DFT results

| formula | case | method | remark | result |
|---|---|---|---|---|
| a-InGaZnO4 (cooling rate 270 K/ps) | In atom (bonded to 4 O and 1 H; to 5 O without the defect; 1.95 Å from the defect) at an O vacancy holding one H (charge +1; as H on metal; the missing O was bonded to 2 In and 1 Zn; nearest metals Zn at 1.9 Å, In at 2.1 Å, In at 2.3 Å, Ga at 3.2 Å and Ga at 3.3 Å) | LAK on r²SCAN geometries | such values missed their lab check, which had only other elements; a learned potential made the glass | ¹¹⁵In C_Q -168 MHz |
| amorphous In-Ga-Zn-O (In:Ga:Zn = 4:1:1) | In atom (bonded to 5 O; to 6 O without the defect; 2.46 Å from the defect) at an O vacancy holding one H (charge -1; as H on metal; the missing O was bonded to 2 In, 1 Ga and 1 Zn; nearest metals Zn at 1.8 Å, In at 1.8 Å, Zn at 2.5 Å, In at 2.7 Å and In at 3.5 Å) | r2SCAN | such values missed their lab check, which had only other elements; a learned potential made the glass; it may ionize in a larger cell; metals trap two of the electrons, and in HSE06 such forms are almost never as stable as charge +1 | ¹¹⁵In C_Q 308 MHz; η (EFG) 0.29 |
| amorphous In-Ga-O with In:Ga = 3:1 | In atom (bonded to 5 O; 3.40 Å from the defect) at an O vacancy holding one H (charge +1; as H on metal; the missing O was bonded to 1 In and 2 Ga; nearest metals Ga at 1.8 Å, Ga at 2.2 Å, In at 2.3 Å, In at 3.2 Å and Ga at 3.2 Å) | HSE06 on r²SCAN geometries | such values missed their lab check, which had only other elements; a learned potential made the glass | ¹¹⁵In C_Q 238 MHz |
| amorphous In-Ga-Zn-O (In:Ga:Zn = 5:1:3) | In atom (bonded to 6 O at 2.13 to 2.47 Å), defect-free, melt-quenched sample 4 | HSE06 on r²SCAN geometries | such values missed their lab check, which had only other elements; a learned potential made the glass | ¹¹⁵In C_Q 241 MHz |
| amorphous In-Zn-O with In:Zn = 1:1 | In atom (bonded to 6 O at 2.10 to 2.43 Å), defect-free, melt-quenched sample 4 | r2SCAN | such values missed their lab check, which had only other elements; a learned potential made the glass | ¹¹⁵In C_Q -177 MHz; η (EFG) 0.73 |
| amorphous In-Ga-Zn oxide (In:Ga:Zn = 10:1:1) | In atom (bonded to 5 O; 3.14 Å from the defect) at an O vacancy holding one H (charge +1; as H on metal; the missing O was bonded to 2 In and 1 Ga; nearest metals Ga at 2.0 Å, In at 2.4 Å, In at 2.7 Å, In at 3.1 Å and In at 3.3 Å) | LAK on r²SCAN geometries | such values missed their lab check, which had only other elements; a learned potential made the glass | ¹¹⁵In C_Q -112 MHz |
| amorphous In-Ga-Zn oxide (In:Ga:Zn = 3:1:1) | In atom (neighbours O at 2.02, 2.03, 2.09 and 2.16 Å; nearest metal In at 3.23 Å; 2.1 Å from the defect) at an O vacancy (charge +2; the missing O was bonded to 3 In; nearest metals In at 2.1 Å, In at 2.2 Å, In at 2.3 Å, In at 3.2 Å and In at 3.3 Å) | LAK on r²SCAN geometries | such values missed their lab check, which had only other elements; a learned potential made the glass | ¹¹⁵In C_Q 309 MHz; η (EFG) 0.67 |
| In2O3 in the amorphous phase | In atom (bonded to 5 O; to 6 O without the defect; 2.71 Å from the defect) at interstitial H (charge -1; as a hydroxyl; nearest metals In at 2.6 Å, In at 2.7 Å, In at 2.8 Å, In at 2.8 Å and In at 3.1 Å) | LAK on r²SCAN geometries | such values missed their lab check, which had only other elements; a learned potential made the glass; it may ionize in a larger cell; metals trap two of the electrons, and in HSE06 such forms are almost never as stable as charge +1; includes a lasting rearrangement of the glass | ¹¹⁵In C_Q 353 MHz |